compound, case, method, remark, result
gaseous FeCl, -, PBE0-D3(BJ), a ground state's spin is unsure, energy of the sextet relative to the quartet -18.0 kJ/mol
gaseous FeI, -, ωB97M(2)//PBE0-D3(BJ), a ground state's spin is unsure, energy of the sextet relative to the quartet 9.7 kJ/mol
gaseous Fe(dmp)3, dmp: 3-dimethylaminopropyl, r2SCAN-D4//PBE0-D3(BJ), a ground state's spin is unsure, energy of the sextet relative to the quartet 36.6 kJ/mol; energy of the doublet relative to the quartet 41.7 kJ/mol